Calculations on an extra F atom in amorphous W2C (in one cell, at the most stable site, with nearby atoms W 2.22, W 2.22, W 2.31, W 2.49 Å away, without zero-point energy) with r2SCAN (remark: not checked against measurements; the glass itself settled at a site, which makes this unsure; a most stable site has a host atom moved to another place, and a lower one may have been missed; the search's rougher settings may have chosen the wrong site or path; a learned potential made the glass) yield a solution energy per atom at the most stable site relative to F2 gas of -2.31 eV.
Calculations on an ordered alloy with Mg substituting for 1 of 8 Ga atoms in gallium mononitride in P6_3mc, no. 186 (wurtzite, charge-neutral Ga7MgN8 supercell, space group P3m1, uniaxial tension along [0001], other stress components relaxed) with r2SCAN (remark: run without spin, though a magnetic state lies lower at the highest stress) yield a bond distance r_Ga–N (bond with the largest elongation, ε_tensile = 0%) of 1.968 angstrom, a bond distance r_Ga–N (bond with the largest elongation, ε_tensile = 1%) of 1.978 angstrom, a bond distance r_Ga–N (bond with the largest elongation, ε_tensile = 2.5%) of 1.995 angstrom, a bond distance r_Ga–N (bond with the largest elongation, ε_tensile = 5%) of 2.030 angstrom, a bond distance r_Ga–N (bond with the largest elongation, ε_tensile = 7.5%) of 2.077 angstrom and a bond distance r_Ga–N (bond with the largest elongation, ε_tensile = 10%) of 2.140 angstrom.
Calculations on the gas-phase oxidative addition Rh(acac) + SiHCl3 → RhH(SiCl3)(acac) (acac: acetylacetonate) with ωB97X-D3(BJ) yield an internuclear distance of the reacting Si–H bond in the second reactant of 1.47 angstrom, a Mayer's bond order for the reacting silicon-hydrogen bond in the second-listed reactant of 0.94 and a Hirshfeld (stockholder) charge of silicon in the second reactant of 0.35 e.
With rev-vdW-DF2, we obtain for Cl diffusion toward the bulk at the Si/Ti-terminated (131) face of TiSi2 in the C54 phase (axes a < b < c, 1.4 Cl atoms/nm², from its most stable site on the surface to that 2.15 to 4.3 Å deep) (remark: not checked against measurements; rough, as the saddle is mainly a motion of other atoms; the saddle leads to a state with a displaced host atom) a shift in activation energy due to zero-point vibrations of 0.01 eV and an attempt frequency at 300 °C of 3.9e+11 s⁻¹.